crystal; symmetry; functional; formation energy referenced to the P63mc phases of InP and InAs [meV per atom]
In₂AsP; Cm, #8; r2SCANh; 5.673